Simulation summary

DFT (PBEsol) gives ZrTiN2 in R-3m a formation enthalpy of -1.92 eV atom⁻¹.
r2SCAN meta-GGA gives BaCaRu2O6 in P4/mmm (at 10 GPa) a total magnetic moment per atom of 0.41 μB per atom.
DFT-LDA predicts that cubic perovskite BaCrO3 in Pm-3m (remark: not the ground state) has an incompressibility of 185 GPa.
DFT (PBEsol) gives GeSi3O8 in P3 (-2% biaxial strain in the (11-20) plane) an electron effective mass m* of 0.62 mₑ.